DFT results

Q: What does SevenNet-0 (machine-learned potential) give for AlCo7 in Fm-3m, No. 225?
A: The formation enthalpy is -0.13 eV per atom.

Q: What does r2SCAN-L give for AlCu3 in P6_3/mmc, No. 194 (ε_biax = -2.25% in the (10-10) plane)?
A: The average DOS within approximately ±0.2 eV of the Fermi level is 0.307 states/eV per atom.

Q: What does LDA give for Ni2Mo in P6/mmm, No. 191 (remark: doubtful: it includes the strain energy of another functional's geometry)?
A: The formation enthalpy is -0.09 eV per atom.

Q: What does GW (G₀W₀@PBE) give for RbCaH3 in Pm-3m (+2.4% biaxial strain in the (001) plane)?
A: The computed Eg^dir is 5.859 eV.

Q: What does HSE06 give for CsSnBr3 (cesium tin bromide) in P4/mbm, No. 127 ((001)-plane biaxial strain: +3%, cell clamped out of plane)?
A: The average nearest-neighbor distance is 3.178 Å, the d_min(Cs–first shell) is 3.973 Å and the d_max from Cs to its first coordination shell is 4.227 Å.

Q: What does HSE12+SOC give for Ga2ZnCu in Cmcm, No. 63 (ε_biax = -1% in the (010) plane)?
A: The computed VBM–CBM gap is 0.00 eV.

Task: estimate the r2SCAN result for TlBiF6 in R-3, No. 148.
Answer: K0 17 GPa

Task: estimate the LDA result for C6N4 (tetracyanoethylene) in P2_1/c, No. 14 (ε_biax = +0.8% in the (010) plane).
Answer: computed Eg^dir 2.078 eV

Q: What does LDA give for C2Cl4N3P in Cmcm, No. 63 (pressurized to 8 GPa)?
A: The lowest optical phonon frequency at Γ (imaginary shown as negative) is 18.57 1/cm.

Task: estimate the PBEsol result for Ca2OS in I-42d, No. 122.
Answer: directionally averaged hole effective mass (harmonic mean) 2.575 m_0

Task: estimate the HSE06 result for Cu5Ta3 in P4/mmm, No. 123 (ε_biax = +2.4% in the (001) plane).
Answer: computed VBM–CBM gap 0.00 eV

Task: estimate the BLYP result for Hf2S (dihafnium sulfide) in P6_3/mmc, No. 194 (under +0.75% shear between [0001] and [11-20]).
Answer: average DOS within approximately ±0.2 eV of the Fermi level 0.463 states/eV per atom